Calculated properties

tetragonal molybdenum monoboride (110), thickness t = 4.4 Å | GGA-PBE | density of states within about 0.4 eV of the Fermi energy: 0.532 states/eV per atom
AlGeHPb (P3m1, trigonal) | GGA-PBEsol | density of states within about 0.4 eV of the Fermi energy: 0.168 states/eV per atom | highest zone-center phonon frequency of the computed cell: 1274 1/cm
Al2Ga2PtZn (R3m, rhombohedral), neutral vacant Ga site (4-fold site), 24-atom simulation cell | GGA-PBE | density of states within about 0.4 eV of the Fermi energy: 0.366 states/eV per atom
C4NbTa2Ti (P2/m, monoclinic) | r2SCAN meta-GGA | density of states within about 0.4 eV of the Fermi energy: 0.308 states/eV per atom
Fe2Ta (Fd-3m, cubic), neutral Ta on the Fe site, 24-atom simulation cell | GGA-PBEsol | density of states within about 0.4 eV of the Fermi energy: 1.276 states/eV per atom | spin polarization around the Fermi energy: -8.69 % | max. atomic spin moment ms: 1.053 Bohr magnetons
BC2As (Pmm2), neutral B vacancy, under +1% of biaxial strain in the (100) plane, 32-atom cell | GGA-PBE | density of states within about 0.4 eV of the Fermi energy: 0.114 states/eV per atom
rock salt scandium monosulphide, P on the S site, 1/16 substitution | r2SCAN meta-GGA | density of states within about 0.4 eV of the Fermi energy: 0.506 states/eV per atom
double perovskite Ba2CaO6Os, N on the O site, 16.7% N doping | r2SCAN meta-GGA | density of states within about 0.4 eV of the Fermi energy: 0.067 states/eV per atom | spin polarization around the Fermi energy: 62.67 % | total spin magnetic moment of the cell: 1 Bohr magnetons | max. atomic spin moment ms: 0.419 Bohr magnetons
CuPt-type GaAs0.5Sb0.5, Hg on the Ga site (next to 3 As and 1 Sb), 1/14 substitution | GGA-PBEsol (remark: doubtful) | density of states within about 0.4 eV of the Fermi energy: 0.135 states/eV per atom
WMoGeSi3 (Cm) | r2SCAN meta-GGA | density of states within about 0.4 eV of the Fermi energy: 0.117 states/eV per atom
PdPtSi (P31m, trigonal) | r2SCAN meta-GGA | density of states within about 0.4 eV of the Fermi energy: 0.187 states/eV per atom
MnAu2 (I4/mmm), neutral Au-on-Mn antisite, 27-atom cell | GGA-PBE | density of states within about 0.4 eV of the Fermi energy: 0.397 states/eV per atom | spin polarization around the Fermi energy: -15.05 % | total spin magnetic moment of the cell: 31.68 Bohr magnetons | max. atomic spin moment ms: 3.878 Bohr magnetons
elemental iron (Fm-3m, cubic) | GGA-PBE (remark: doubtful) | density of states within about 0.4 eV of the Fermi energy: 1.751 states/eV per atom
ordered W0.5Mo0.5Al5 (P312, trigonal), Ga on the Al site (site 4 of 5), 1/40 substitution | r2SCAN meta-GGA | density of states within about 0.4 eV of the Fermi energy: 0.178 states/eV per atom
HfSi4Ta3 (Pmm2, orthorhombic) | GGA-PBE | density of states within about 0.4 eV of the Fermi energy: 0.481 states/eV per atom
rock salt hafnium(III) nitride, W on the Hf site, 25% W doping | RPBE | density of states within about 0.4 eV of the Fermi energy: 0.384 states/eV per atom